PBEsol predicts that a (100) slab of Ba3Al4 [Immm] (11.4 Å slab) has a density of states within about 0.2 eV of the Fermi level of 1.103 states/eV per atom.

MACE-MPA-0 (machine-learned potential) gives Ti4Zr2CoRh5 [I4/mmm] a shear modulus (Hill average) of 34.40 GPa, a Young's modulus (Hill average) of 96.33 GPa, a highest zone-centre vibration of the computed cell of 267.8 cm⁻¹, an energy of mixing from Ti2ZrCo3 and Ti2ZrRh3 in the P4/mmm structure of -9.011 meV/atom, a Poisson's ratio (Hill average) of 0.400 and a longitudinal speed of sound in a polycrystal of 4.975 km/s.

HSE06 predicts that a substitutional iodine impurity at the selenium site in Hg4S2SeTe [Pmm2] (1 of 4 replaced) has a theoretical gap between filled and empty levels of 0.000 eV.

PET-OMAD-S (machine-learned potential) gives a (101) slab of NbRu3Ge2 [P4/mmm] (5.7 Å slab) a surface energy of 2.02 J/m2.

PET-OMat-S (machine-learned potential) predicts that MoWPd2Pt2 [Pmm2] has a transverse speed of sound in a polycrystal of 2.590 km/s and an elastic Debye temperature of 347.5 K.

PBEsol predicts that a sheet of GaBNP has a lattice constant a of 3.234 Å, a lattice constant b of 5.633 Å and a height between the outermost atoms of 3.257 Å.

PBEsol gives a neutral nickel-on-boron antisite in YNi3AlB [P6/mmm] (36-atom cell, chemical potentials of the pure elements) a formation energy of 2.23 eV.

HSE06 gives a substitutional silver impurity at the nickel site in Heusler MgNi2Sb (1 of 16 replaced) a density of states within about 0.4 eV of the Fermi level of 0.301 states/eV per atom.

HSE06 gives a substitutional gadolinium atom in Rh (1 of 27 replaced) a density of states within about 0.4 eV of the Fermi level of 0.907 states/eV per atom, a spin polarisation near the Fermi level of -1.13 %, a net spin moment of the cell of 6.342 μB and a largest spin moment on one atom of 7.031 μB.

optB88-vdW predicts that neutral carbon at an interstitial site in LaRh6Se8 [R-3] (30-atom cell, chemical potentials of the pure elements) (remark: doubtful: it includes the strain energy of another functional's geometry) has a formation energy of 2.42 eV.

r2SCAN gives a (101) slab of Nb2VSi2 [P4/mbm] (12.4 Å slab) a work function of 3.92 eV.

r²SCAN+rVV10 gives a (110) slab of TiAuAl [I4mm] (10.4 Å slab) a work function of 4.41 eV.